Simulation summary

## Si substituting for Ni at the (111) twin boundary in MnP-type NiSi, most stable site, one antisite atom per 1.14 nm²
r2SCAN meta-GGA results
shortest Si-Ni distance from the antisite atom: 2.26 Å
shortest Si-Si distance from the antisite atom: 2.49 Å
Bader charge of the Si antisite atom: 0.28 e
Voronoi volume of the Si antisite atom: 13.6 Å³